DFT results

## amorphous InGaZnO4, random atom, defect-free
LAK ΔSCF on r2SCAN geometries results
remark: not checked against measurements; a learned potential made the glass
core-level O 1s binding-energy shift (relative to its element's mean in the defect-free film, mean over the 3 sites where it's bonded to 2 In and 2 Zn): -0.39 eV
core-level O 1s binding-energy shift (relative to its element's mean in the defect-free film, mean over the 3 sites where it's bonded to 3 In and 1 Ga): -0.01 eV
core-level O 1s binding-energy shift (relative to its element's mean in the defect-free film, mean over the 5 sites where it's bonded to 3 In and 1 Zn): -0.13 eV
core-level O 1s binding-energy shift (relative to its element's mean in the defect-free film, mean over the 5 sites where it's bonded to 1 In and 2 Ga): 0.33 eV
core-level O 1s binding-energy shift (relative to its element's mean in the defect-free film, mean over the 3 sites where it's bonded to 1 In, 2 Ga and 1 Zn): 0.43 eV
core-level O 1s binding-energy shift (relative to its element's mean in the defect-free film, mean over the 11 sites where it's bonded to 1 In, 1 Ga and 1 Zn): -0.21 eV